Calculated properties

| compound | space group | system | theory | result |
|---|---|---|---|---|
| (110)-oriented ZrAlC2 surface | No. 123 | 11.4-Å-thick slab | PBE | calculated band gap 0.00 eV |
| Laves phase CsBi2 | Fd-3m | Sb substituting for Bi, 1 in 16 | PET-OMat-S (machine-learned potential) | substitution energy E_sub 0.03 eV |